DFT results

Crystal, Symmetry, Case, Method, Remark, Result
single O adatom on clean tetragonal W2N(001) (β-Mo2N structure), -, -, transition-state theory on RPBE with rev-vdW-DF2's prefactor, "the same calculation in r2SCAN+rVV10 missed its lab check on barriers; the surface is metastable, as it has a lower form", rate per path of hopping in the second easiest direction (25 °C) 15 s⁻¹; rate per path of hopping in the second easiest direction (100 °C) 3100 s⁻¹; rate per path of hopping in the second easiest direction (250 °C) 1.3e+06 s⁻¹; rate per path of hopping in the second easiest direction (400 °C) 3.8e+07 s⁻¹
methylated amorphous SiO2 with 2.8 Si-CH3/nm² and 1.4 OH/nm² (model of SiOCH), -, "tricarbonyl(trimethylenemethane)ruthenium adsorbed on a full inhibitor layer of HCOOH (bound by HCOOH + OH* → CHO2* + H2O; 1.4 per nm²), less one molecule per cell,, 1.45 nm² cell", HSE06-D3(BJ)//r2SCAN+rVV10, not checked against measurements; one patch of a glass that a learned potential made; the slab may have a lower form, molecular adsorption energy (negative if bound) -0.59 eV
scission of surface-bound Ti(CH3)(NH2)Cl3 into surface-bound Ti(NH2)Cl3 and CH3 on the N/Ti termination of TiN(100), -, -, r2SCAN+rVV10//rev-vdW-DF2, the same calculation in rev-vdW-DF2 missed its lab check, activation barrier from the adsorbed reactant 1.14 eV
a-InGaZnO (In:Ga:Zn = 3:1:1), -, "Ga atom (bonded to 4 O; 3.40 Å from the defect) at interstitial H (charge +1; as a hydroxyl; nearest metals Ga at 2.6 Å, In at 2.6 Å, In at 2.6 Å, In at 3.0 Å and Zn at 3.2 Å)", LAK on r2SCAN geometries, such values missed their lab check; a learned potential made the glass, quadrupole coupling C_Q of ⁷¹Ga 25.3 MHz
tetragonal (P42/nmc) ZrO2 with La on 6.25% of the cation sites and W on 3.12% of the cation sites, -, "stress-free, one quasi-random Zr29La2WO64 cell", PBEsol, not checked against measurements, shortest edge of the pseudocubic cell 5.111 Å; middle edge of the pseudocubic cell 5.111 Å; longest edge of the pseudocubic cell 5.208 Å
clean W(110) surface, -, "reaction MoOCl4 → MoOCl3* + Cl* at a full inhibitor layer of acetic acid (bound by AcOH → C2H3O2* + ½ H2; 7.4 per nm²), less one molecule per cell,, 1.48 nm² cell, gas at 10 Pa", transition-state theory on rev-vdW-DF2//r2SCAN+rVV10, "not checked against measurements; a product has no bond to the surface, and might desorb; each molecule is taken to wait as the bound ion; the inhibitors move aside, over an unknown barrier; the top may be a constrained point on the way into the layer; with estimated vibrations", log10 of the reverse rate constant in s⁻¹ (400 °C) 5.7
gaseous Nb(NEt2), -, name: (diethylamido)niobium, binary-encounter-Bethe (BEB) theory on Hartree-Fock orbitals with an ωB97M-V threshold, not checked against measurements; Hartree-Fock's electronic state may differ from DFT's, total electron-impact ionization cross section at 8 eV 0.820 Å²; total electron-impact ionization cross section at 10 eV 1.99 Å²; total electron-impact ionization cross section at 12 eV 3.25 Å²; total electron-impact ionization cross section at 15 eV 5.31 Å²; total electron-impact ionization cross section at 20 eV 9.25 Å²; total electron-impact ionization cross section at 30 eV 14.6 Å²
Si, Fd-3m, "N on Si's site at the Lomer edge dislocation, Burgers vector 1/2⟨110⟩, line along ⟨110⟩, glide plane (001), core structure: 5/7 ring, one defect per 15.4 Å of line", r²SCAN, the crystal between the cell's cores is strongly sheared, "distance from N to its nearest atom (in the bulk, charge 0) 1.84 Å; Löwdin charge of N (in the bulk, charge 0) -0.86 e; Hirshfeld moment of N (in the bulk, charge 0) 0.07 μB; relaxation volume (in the bulk, charge 0) -18.7 Å³"
a-HfO2 (6.7 OH/nm²), -, "reaction HfCl4 → HfCl3* + Cl* at a full inhibitor layer of 2,2,6,6-tetramethyl-3,5-heptanedione (enol) (bound by Hthd + OH* → C11H19O2* + H2O; 1.7 per nm²), less one molecule per cell,, 1.19 nm² cell, gas at 10 Pa", transition-state theory on HSE06-D3(BJ)//r2SCAN+rVV10, "not checked against measurements; one patch of a glass that a learned potential made; the product can fall back, so it assumes a further step that takes 1 s; with estimated vibrations", "log10 of the net rate per site in s⁻¹, ignoring competing reactions (150 °C) 0.6; log10 of the net rate per site in s⁻¹, ignoring competing reactions (250 °C) 0.7; log10 of the net rate per site in s⁻¹, ignoring competing reactions (350 °C) 0.7"
wurtzite ZnO, No. 186, "Li-on-Zn substitution adjacent to a Zn vacancy, in its lowest form at each charge", DD-r2SCAN, not checked against measurements, "lowest principal value of the elastic dipole (positive if it expands the crystal) (charge -2, Fermi level at the valence band top) -0.9 eV; middle principal value of the elastic dipole (positive if it expands the crystal) (charge -2, Fermi level at the valence band top) -0.6 eV; highest principal value of the elastic dipole (positive if it expands the crystal) (charge -2, Fermi level at the valence band top) 0.0 eV"
reaction Co(Cp)* → Co* + (Cp)* on Si-terminated CoSi2(111), -, -, harmonic transition-state theory on RPBE//rev-vdW-DF2, -, "log10 of the forward rate constant in s⁻¹ (200 °C) -2.5; log10 of the forward rate constant in s⁻¹ (300 °C) 0.1; log10 of the forward rate constant in s⁻¹ (400 °C) 2.0; log10 of the backward rate constant in s⁻¹ (300 °C, per site at unit coverages) 11.3"
one Sb atom on free-standing monolayer 1H-WS2 with a vacancy of one W and all its six S neighbours, -, "where it lands, in a periodic sheet of 74 atoms", HSE06+rVV10 on r2SCAN+rVV10 geometries, -, highest filled level relative to the vacuum (on the atom's side) -5.82 eV; lowest empty level relative to the vacuum (on the atom's side) -5.35 eV
the gas-phase dissociative ionization e⁻ + Mo(C6H6)(CO)3 → Mo(C6H6)(CO)2⁺ + CO + 2 e⁻, -, -, ωB97M-V//ωB97X-D3(BJ), not checked against measurements; far from the other functionals, thermochemical threshold energy at 0 K 8.68 eV
"single Pd atom on free-standing ML 1H-WSe2 with an in-plane Se divacancy, both vacancies in the top face at adjacent sites", -, -, HSE06+rVV10 on r2SCAN+rVV10 geometries, not checked against measurements, barrier to pass through the sheet from where it lands (from above) 4.70 eV; barrier to pass through the sheet from where it lands (from below) 2.37 eV
surface step ScBr2* + H* → ScBr* + HBr* on the Al/Sc-terminated (111) face of Al3Sc, -, -, RPBE//rev-vdW-DF2, no saddle was found on the path, energy of the proposed path's top above the separately adsorbed reactants 2.60 eV
PdSi, Pnma, "slip by [010] on (001), between atomic planes 0.88 Å apart, axes b < a < c", r²SCAN, -, slip vector length 3.446 Å
BI_ads on molybdenum (110), -, -, r2SCAN+rVV10//rev-vdW-DF2, "the same calculation in rev-vdW-DF2 missed its lab check; some starts fell apart, so it may be short-lived", "formation energy (against BH3(g), HI(g) and H2(g)) -2.83 eV"
bare TiSi2 (001) substrate (C54 phase), -, "Ta atom (in Cl4Ta; bonded to 4 Cl, and to 2 Si and 2 Ti of the surface) of reacted TaCl5 (split into Cl4Ta (on Si and Ti) and Cl (on Ti)), coverage 0.64 per nm²", r2SCAN ΔSCF on r2SCAN+rVV10 geometries, "not checked against measurements; the thin slab distorts; the surface is metastable, as it has a lower form; other products may be lower; less sure for a transition metal in a compound", "core-level Ta 4f7/2 binding-energy shift (relative to Ta bonded to 5 Cl in gaseous TaCl5, after adding the adsorbate-free surface's work function) -6.50 eV; initial-state part of the Ta 4f7/2 shift (relative to Ta bonded to 5 Cl in gaseous TaCl5, after adding the adsorbate-free surface's work function) -3.31 eV; final-state (screening) part of the Ta 4f7/2 shift (relative to Ta bonded to 5 Cl in gaseous TaCl5, after adding the adsorbate-free surface's work function) -3.19 eV"
hydroxylated monoclinic ZrO2(-111) with 4.5 bridging OH nm⁻², -, "reaction O-H* + Hf(NMe2)4 → O-Hf(NMe2)3* + HNMe2 (Hf(NMe2)4 = tetrakis(dimethylamido)hafnium) at a full inhibitor layer of butanethiol (bound by BuSH + OH* → C4H9S* + H2O; 3.0 per nm²), 1.33 nm² cell, gas at 10 Pa", transition-state theory on HSE06-D3(BJ)//r2SCAN+rVV10, not checked against measurements; with estimated vibrations, log10 of the rate constant of the reaction from the adsorbed state in s⁻¹ (250 °C) -5.7
unsupported (11-20) nanosheet of 10 cation layers taken from the wurtzite polymorph of GaN (P6_3mc), -, with 1 NH3 taken up on each face per 29 Å² cell, PBEsol on r2SCAN+rVV10 geometries, not checked against measurements, "surface energy (mean of both faces, relative to the crystal and free NH3 at 0 K) 0.90 J/m²; energy relative to the bulk wurtzite (P63mc) phase and free NH3 at 0 K 161.3 meV per cation; energy change from the bare film (per NH3 taken up, negative if favorable) -1.717 eV"
"p(2×2)-O/Ir(111) (0.25 ML, fcc hollow)", -, "C atom (bonded to 2 H, C and Al; one of 3 alike) of intact adsorbed AlEt3, coverage 0.98 per nm²", r2SCAN ΔSCF on r2SCAN+rVV10 geometries, "not checked against measurements; at best metastable, as a reacted form is lower", "core-level C 1s binding-energy shift (relative to C bonded to 2 H, C and Al in gaseous AlEt3, after adding the adsorbate-free surface's work function) -1.11 eV; initial-state part of the C 1s shift (relative to C bonded to 2 H, C and Al in gaseous AlEt3, after adding the adsorbate-free surface's work function) 0.86 eV; final-state (screening) part of the C 1s shift (relative to C bonded to 2 H, C and Al in gaseous AlEt3, after adding the adsorbate-free surface's work function) -1.97 eV"
hexagonal La2O3, P-3m1, "Fe on La's site, in its lowest form at each charge", DD-r2SCAN, the supercell may bias an open shell's anisotropy; not checked against measurements, "lowest principal value of the elastic dipole (positive if it expands the crystal) (charge +2, Fermi level at the valence band top) -8.1 eV; middle principal value of the elastic dipole (positive if it expands the crystal) (charge +2, Fermi level at the valence band top) -5.5 eV; highest principal value of the elastic dipole (positive if it expands the crystal) (charge +2, Fermi level at the valence band top) 2.8 eV"
the reaction N2* → 2 N* on Ru/Si-terminated CsCl-type RuSi(110), -, -, rev-vdW-DF2, this method missed its lab check; a much lower path may exist, activation barrier from the adsorbed reactant 2.58 eV; energy of the transition state relative to the gas-phase reactant 2.03 eV
gaseous IrF(NH2), -, name: amidofluoroiridium, ωB97X-D3(BJ), a ground state's spin is unsure, Ir-F distance 1.847 Å; Ir-N distance 1.828 Å; F-Ir-N angle 155 degrees
aqueous cleavage of the Si-O bond of Si(OSi(OH)3)2F-OSi(OH)3 (a cluster model of SiO2) by acid hydrolysis with H3O⁺, -, "3 further explicit waters, etchant at 1 mol/L, associative path", ωB97M-V/SMD//B3LYP-D4, "this method missed its lab check; the change with temperature is unreliable; probably too high, as the hydronium must stay beside the bond", "Gibbs energy barrier at 80 °C (largest rise from the reactants or any minimum reached first) 105.7 kJ/mol; log10 of the Eyring rate per bond in s⁻¹ (80 °C, 1 mol/L of etchant) -2.8; Gibbs energy barrier at 160 °C (largest rise from the reactants or any minimum reached first) 123.3 kJ/mol; log10 of the Eyring rate per bond in s⁻¹ (160 °C, 1 mol/L of etchant) -1.9"
breaking of the Si–C bond in Si(OH)F2-CH2SiH3 (model cluster for SiC or SiCO) by aqueous HF, -, "3 further explicit waters, etchant at 1 mol/L, an alternative to the lowest path found, associative path", LC-ωPBE-D3(BJ)/SMD//B3LYP-D4, this method missed its lab check, Gibbs energy barrier at 25 °C (largest rise from the reactants or any minimum reached first) 148.5 kJ/mol
an isolated pair of neutral W and Ir atoms, -, "lowest electronic state found, classical scattering by the repulsive part of the potential, W striking Ir at rest, by laboratory energy", scalar-relativistic r2SCAN, not checked against measurements, nuclear stopping cross section (at 196 eV) 500 eV Å²; nuclear stopping cross section (at 587 eV) 1040 eV Å²; nuclear stopping cross section (at 1956 eV) 2120 eV Å²; nuclear stopping cross section (at 5869 eV) 3780 eV Å²
gaseous InF, -, name: indium monofluoride, ωB97M-V//ωB97X-D3(BJ), -, In 5s share of the orbital emptied by vertical ionization 62 %; F 2p share of the orbital emptied by vertical ionization 27 %; In 5p share of the orbital emptied by vertical ionization 8 %; root-mean-square radius of the orbital emptied by vertical ionization 1.8 Å
interstitial H in amorphous InGaZnO4 (cooled at 3 K/ps), -, "168-atom sample no. 6, Fermi level at the conduction band minimum, against ½H2", r²SCAN, a learned potential made the glass; not checked against measurements; the trap may ionise in a larger cell, "formation energy at the most stable site (charge -1, as a hydroxyl beside two trapped electrons) 0.46 eV"
isolated neutral Ge–Rb diatomic system, -, "lowest electronic state found, spin-unrestricted", scalar-relativistic r2SCAN, -, net number of unpaired spins (2.2 Å apart) 3; net number of unpaired spins (2.4 Å apart) 3; net number of unpaired spins (2.6 Å apart) 3
the reaction H2O* + I* → HI* + OH* on Si-terminated hexagonal MoSi2(10-11), -, -, RPBE//rev-vdW-DF2, not checked against measurements; the surface itself rearranges, reaction energy (each species adsorbed separately) 0.41 eV
the aqueous reaction HCl + Sn(OH)3(OIn(OH)2(H2O)) → InCl(OH)2(H2O) + Sn(OH)4, -, "undissociated molecules at 1 mol/L in pure water, no explicit solvent", PBE0-D3(BJ)/SMD//B3LYP-D4, checked against only a few measurements, Gibbs energy of reaction at 25 °C -92.1 kJ/mol